Simulation summary

An In atom (neighbours O at 2.12, 2.25, 2.26 and 2.38 Å; nearest metal Zn at 2.96 Å; 2.42 Å from the defect) with the most spin in its sphere at an O vacancy holding one H (charge 0; as H on metal; the missing O was bonded to 2 In and 2 Zn; nearest metals In at 2.1 Å, Zn at 2.4 Å, In at 2.4 Å, Zn at 2.6 Å and Ga at 4.1 Å) in amorphous InGaZnO4 with a low mass density of 5.24 g cm⁻³ was studied in r2SCAN (remark: a learned potential made the glass; this form is never the stable one in HSE06), where its local s spin magnetization inside the PAW sphere equals 0.169 electrons, its p-orbital spin population in the atom's PAW sphere equals 0.073 electrons and its atomic d spin population ρd within the PAW radius equals 0.001 electrons.